Computed values

crystal & symmetry & case & functional & remark & result \\
\hline
Ir & Fm-3m & interstitial Cl, under 1 bar each of HCl and H2, if no compound forms & PBEsol on rescaled r2SCAN geometries & not checked against measurements; the small cell strains the interstitial, raising its energy & log10 of the solubility in Cl atoms per host atom (100 °C) -130.0; log10 of the solubility in Cl atoms per host atom (400 °C) -74.5; log10 of the solubility in Cl atoms per host atom (800 °C) -48.7 \\
slab model of the orthorhombic Pca21 HfO2 (001) surface (free-standing, 3 cation layers) & - & polar axis c, bare & r2SCAN+rVV10 & the same calculation in HSE06 missed its lab check; it may have no barrier to the lower form; only metastable; the k-mesh can miss a band edge & ionisation energy (from the bulk band edge, polarization's positive face) 6.35 eV; ionisation energy (from the bulk band edge, polarization's negative face) 8.98 eV \\
Σ11 (441)/(-2-25)[1-10] asymmetric tilt grain boundary in bcc W & - & - & r²SCAN & not checked against measurements & work of separation 4.86 J/m² \\
amorphous Si3N4 with 4.3 NH2 and 4.3 NH per nm² & - & O atom (in O2; bonded to O, and to Si of the surface) of reacted O2 (split into O (on N) and O (on Si)), coverage 0.86 per nm² & r2SCAN ΔSCF on r2SCAN+rVV10 geometries & not checked against measurements; one small patch, and a learned potential made the glass; the surface is metastable, as it has a lower form; other products may be lower & initial-state part of the O 1s shift (relative to O bonded to 2 H in gaseous H2O) -0.91 eV \\
Cu & Fm-3m & solute Al on the (111) surface, unreconstructed, with the B step (close-packed, with a triangular microfacet), on the vicinal (332) surface with terraces 11.7 Å wide, one Al per 7.6 Å of step, with Al in place of a step-edge Cu atom & GGA-PBEsol & - & height above the unrelaxed step edge -0.07 Å; offset from the unrelaxed step edge towards the lower terrace -0.06 Å; shortest Al-Cu distance 2.51 Å \\
Σ35 (513)[11-2] symmetric tilt grain boundary in bcc Mo & - & - & PBEsol + Landauer transport & the same calculation in r2SCAN missed its lab check & specific resistance 0.841 fΩ m²; mean electron reflection probability 51.1 %; Landauer conductance per area 0.6068 ×10¹⁵ S/m² \\
V_O near the a-SiO2/a-InGaZnO4 interface & - & 0.8 Å into the amorphous InGaZnO4 from interface 1, total charge 0, reaction: among the atoms of the O vacancy + H2, a step that breaks Ga-H, In-O, In-O, In-Si and O-H and forms Ga-H, In-O, In-O and Si-H & RPBE & one path at one site in one model; a more direct path may be much lower; not checked against measurements & energy of the transition state relative to the neutral site alone and H2 in the gas 1.35 eV \\
the gas-phase reaction HfI4 + Si(OH)(OSiH3)3 → Hf(OH)I3 + SiI(OSiH3)3 & - & second reactant: a molecular model of a lone silanol; surface modeled: silica & ωB97M-V//ωB97X-D3(BJ) & not checked against measurements; the saddle lies below the separated products; another of the model's groups binds in the highest saddle, which may lie too low & activation enthalpy at 298 K (from separated reactants, singlet path) 11.4 kJ/mol \\
α-cristobalite SiO2(101) slab with single (Q3) silanols at a coverage of 4.9 nm⁻² & - & surface O atom (bonded to H and Si, and to Ge of the adsorbate; donating an H bond to O; 0.3 Å below the adsorbate-free surface's top heavy atom) beside intact adsorbed GeH2, coverage 0.61 per nm² & r2SCAN ΔSCF on r2SCAN+rVV10 geometries & its lab check passed, but had no case like this; at best metastable, as a reacted form is lower & core-level O 1s binding energy (from the vacuum level of the adsorbate-free surface, calibrated to one measured line) 539.36 eV; core-level O 1s binding-energy shift (relative to the substrate's own line) 1.39 eV; initial-state part of the O 1s shift (relative to the substrate's own line) 1.32 eV; final-state (screening) part of the O 1s shift (relative to the substrate's own line) 0.07 eV \\
vacuum-separated Hf0.5Zr0.5O2 (100) slab containing 6 cation planes and constructed from the antipolar orthorhombic structure (space group Pbca) & - & indexed on a 10.0 × 5.2 × 5.1 Å cell, Hf and Zr in alternate planes, bare & r2SCAN+rVV10 & not checked against measurements; the k-mesh can miss a band edge & electron affinity (from the bulk band edge, mean of both faces) 3.36 eV \\
interstitial H near the interfaces of HfO2 over SiO2 on Si(001) & - & 0.7 Å into the Si from interface 1, the upper (001) face of Si against SiO2, bonded to 2 Si at charge +1, bonded to 1 Si at charge -1 & HSE & one site in one model; a metastable level; this method missed its lab check; includes rebonding & vertical level above valence band of Si (charge 0 to +1) 0.48 eV; relaxation energy after the vertical transition (charge 0 to +1) 0.44 eV; mass-weighted displacement ΔQ between the charge states (+1/0) 2.6 amu^½ Å \\
Al7BN8 & Cm, no. 8 & antimony incorporated on the aluminum sublattice (Sb(Al)), an ordered alloy, on the 4b site with 4 N neighbours at a mean 1.90 Å & r2SCAN with HSE06 band edges & a charge may not be stable; the carriers may be the host's own & lowest stable charge -3 e \\
amorphous InGaZnO4 (cooled at 270 K/ps) & - & Ga atom (bonded to 4 O; 3.48 Å from the defect) at interstitial H (charge +1; as a hydroxyl; nearest metals Ga at 2.3 Å, Zn at 2.5 Å, Zn at 2.7 Å, In at 2.8 Å and In at 3.5 Å) & r²SCAN & not checked against measurements; a learned potential made the glass; includes a lasting rearrangement of the glass; without the cell's charged background, about 0.2 eV higher per unit of positive charge; with the core hole its sign may differ & initial-state Ga 1s binding-energy shift (relative to its element's mean in the defect-free film) -0.07 eV; initial-state Ga 1s binding-energy shift (relative to the same atom without the defect) 0.08 eV \\
Si(100)-(2×1), with one NH2 and one H on each dimer, and every NH2 on the same side of the row & - & Si atom (in C3H9Si; bonded to 3 C, and to N of the surface) of the adsorbed product of the step N-H* + SiMe3(NMe2) → N-SiMe3* + HNMe2, coverage 0.85 per nm² & r2SCAN ΔSCF on r2SCAN+rVV10 geometries & its lab check passed, but had no case like this; the product may have lower forms & core-level Si 2p3/2 binding energy (from the vacuum level of the adsorbate-free surface, calibrated to one measured line) 104.80 eV; core-level Si 2p3/2 binding-energy shift (relative to the substrate's own line) 1.55 eV; initial-state part of the Si 2p3/2 shift (relative to the substrate's own line) -0.16 eV; final-state (screening) part of the Si 2p3/2 shift (relative to the substrate's own line) 1.71 eV \\
gaseous RuH(PF3)3⁻ & - & singlet, anion of: hydridotris(trifluorophosphine)ruthenium & ωB97X-D3(BJ) & - & Hirshfeld charge on the Ru atom -0.10 e; Hirshfeld charge on the H atom -0.13 e; least positive Hirshfeld charge on one trifluorophosphine ligand -0.28 e; most positive Hirshfeld charge on one trifluorophosphine ligand -0.22 e \\
the reaction CH3F* → CH3* + F* on Si-terminated CoSi2(111) & - & - & optB88-vdW//rev-vdW-DF2 & not checked against measurements & reaction energy (each species adsorbed separately) -1.92 eV \\
3C-SiC & - & interstitial arsenic diffusion, path: the lowest for long-range travel, charge +1 & r²SCAN & a change of spin could lower the barrier; a rival form or path lies close; not checked against measurements & lowest principal value of the saddle's elastic dipole less the ground state's orientation average (positive if it expands the crystal) -21.2 eV; middle principal value of the saddle's elastic dipole less the ground state's orientation average (positive if it expands the crystal) -16.6 eV; highest principal value of the saddle's elastic dipole less the ground state's orientation average (positive if it expands the crystal) 11.3 eV \\
titanium impurity at the Σ5 (210)[001] symmetric tilt boundary in fcc rhodium & - & substituting for Rh, 1.24 solute atoms per nm² & r2SCAN + Landauer transport & this method missed its lab check on pure metals' clean boundaries; may not be converged & specific resistance added to the clean boundary's 0.060 fΩ m²; specific resistance 0.369 fΩ m²; mean electron reflection probability 46.5 %; Landauer conductance per area 1.261 ×10¹⁵ S/m² \\
clean Al(100) surface after uptake of 6.3 O atoms/nm² & - & 1.27 nm² cell & rev-vdW-DF2//r2SCAN+rVV10 & a rebuilt layer, which a real surface needn't reach; r2SCAN+rVV10 missed its lab check on level shifts & work function 4.10 eV; change in work function from the unmodified surface -0.34 eV \\
exchange reaction MoO2Br2(g) + Al(CH3)2Cl(g) → MoO2BrCl(g) + Al(CH3)2Br(g) & - & - & collision-limit rate theory on PW6B95-D3(BJ)//ωB97X-D3(BJ) & not checked against measurements; no saddle was found, and the real rate may be far lower & log10 of an upper bound on the rate constant in cm³ molecule⁻¹ s⁻¹ (100 °C, high-pressure limit) -10.3; log10 of an upper bound on the rate constant in cm³ molecule⁻¹ s⁻¹ (200 °C, high-pressure limit) -10.1; log10 of an upper bound on the rate constant in cm³ molecule⁻¹ s⁻¹ (300 °C, high-pressure limit) -10.0; log10 of an upper bound on the rate constant in cm³ molecule⁻¹ s⁻¹ (400 °C, high-pressure limit) -9.9 \\
*CH2C(C)C(CH)CH2 + *O → *CH2C(C)C(C)CH2 + *OH on Ru(10-15) & - & - & r2SCAN+rVV10//rev-vdW-DF2 & the same calculation in rev-vdW-DF2 missed its lab check & activation barrier from the separately adsorbed reactants 1.54 eV \\
an isolated pair of neutral Ru and Os atoms & - & lowest electronic state found, spin-unrestricted & scalar-relativistic r2SCAN & - & net number of unpaired spins (0.45 Å apart) 4; net number of unpaired spins (0.5 Å apart) 4; net number of unpaired spins (0.6 Å apart) 6; net number of unpaired spins (0.7 Å apart) 6; net number of unpaired spins (0.9 Å apart) 4; net number of unpaired spins (1 Å apart) 4 \\
product complex of the gas-phase reaction Al(CH3CH(CH3)O)(CH3)2 + Si(OOH)(OSiH3)3 → Al(OOSi(OSiH3)3)(CH3)2 + CH3CH(CH3)OH & - & singlet; second reactant: a molecular model of a hydroperoxide; surface modeled: silica & PW6B95-D3(BJ)//ωB97X-D3(BJ) & not checked against measurements & enthalpy at 298 K relative to the separated reactants -130.6 kJ/mol \\
isolated B⁰–B⁰ atom pair & - & lowest electronic state found, classical scattering by the repulsive part of the potential, by centre-of-mass energy & scalar-relativistic PBE0 & not checked against measurements & momentum-transfer cross section (at 100 eV) 0.963 Å²; momentum-transfer cross section (at 300 eV) 0.403 Å²; momentum-transfer cross section (at 1000 eV) 0.136 Å²; momentum-transfer cross section (at 3000 eV) 0.0385 Å² \\
electron-induced dipolar dissociation (DD) of an isolated Co(C2H4) molecule into [C2H4]⁺ and Co⁻ & - & - & CCSD(T)//ωB97X-D3(BJ) & not checked against measurements; a ground state's spin is unsure & thermochemical threshold energy at 0 K 10.40 eV \\
one absorbed water molecule (undissociated or split into a hydroxyl pair) in an amorphous oxide with cation ratio In:Ga:Zn = 4:2:3 & - & at a site beside a void where it rests at charge 0 as two hydroxyls, with O bonded to Zn at 1.93 Å, Ga at 1.96 Å, and O bonded to Ga at 1.92 Å, Zn at 1.97 Å, In at 2.44 Å & HISS & a learned potential made the glass; not checked against measurements, and a related check on crystals missed; one site in one model & energy as two hydroxyls less that as the whole molecule -0.95 eV \\
a-InGaZnO (In:Ga:Zn = 1:3:2) & - & Zn atom (neighbours O at 1.90, 1.96, 2.02, 2.10 and 2.13 Å; nearest metal Ga at 2.73 Å; 3.67 Å from the defect) at interstitial H (charge 0; as H on metal; nearest metals Zn at 1.6 Å, In at 2.2 Å, Ga at 2.5 Å, Ga at 3.1 Å and Ga at 3.2 Å) & r²SCAN & a learned potential made the glass; the structure isn't a minimum in HSE06; the isotropic part lacks core polarization; this form is never the stable one in HSE06 & isotropic ⁶⁷Zn hyperfine coupling -31.7 MHz; principal ⁶⁷Zn hyperfine value (smallest in size) -15.8 MHz; principal ⁶⁷Zn hyperfine value (middle in size) -34.0 MHz; principal ⁶⁷Zn hyperfine value (largest in size) -45.4 MHz \\
Y-doped polar orthorhombic ZrO2 (Pca2₁) with Y on 12.5% of cation sites and charge-compensating vacancies on 3.12% of O sites & - & stress-free, one quasi-random Zr28Y4O62 cell & r2SCAN+rVV10 & not checked against measurements; a more distorted form of the stress-free polar phase is lower & Hill bulk modulus 207 GPa; Hill shear modulus 91 GPa \\
aluminum oxide (Al2O3) & - & O recoil, corundum structure, bonded to 4 Al, 190-atom cell at 0 K & r2SCAN molecular dynamics & this method missed its lab check in oxides & mean threshold displacement energy (for any lasting damage, over 6 random directions) 32.0 eV; mean threshold displacement energy (for a Frenkel pair, not necessarily of the struck atom, over 6 random directions) 32.0 eV \\
Al(CH3)2Cl2(ads) → Al(CH3)Cl2(ads) + CH3(ads) on RuAl(100) with Al termination & - & - & rev-vdW-DF2 & - & Al-C distance in the transition state (breaking bond) 3.68 Å; magnitude of the transition state's imaginary frequency (rigid slab) 194 cm-1; net Bader charge on the adsorbate in the transition state -1.21 e; zero-point correction to the forward barrier -0.05 eV \\
nickel silicide (NiSi) & Pnma, no. 62 & 0.2 at.% excess Si & PBEsol + transition-state theory with r2SCAN vibrations & the same calculation in r2SCAN missed its lab check on diffusion in compounds; a lower path may exist & Arrhenius activation energy at 300 °C of the net-transport (not tracer) diffusivity of Ni (along c) 2.15 eV; log10 of the net-transport (not tracer) diffusivity of Ni in cm²/s at 100 °C (along c) -33.3; log10 of the net-transport (not tracer) diffusivity of Ni in cm²/s at 300 °C (along c) -23.0; log10 of the net-transport (not tracer) diffusivity of Ni in cm²/s at 400 °C (along c) -20.2 \\
Co/Si-terminated CoSi(100) with one Si atom in the outermost plane replaced by Ru & - & - & r2SCAN+rVV10 on rescaled rev-vdW-DF2 geometries & the same calculation in rev-vdW-DF2 missed its lab check on pure metals; the slab may have a lower magnetic state; the clean slab may be magnetic & substitution energy (Ru taken from solid Ru, Si returned to solid Si) 2.37 eV \\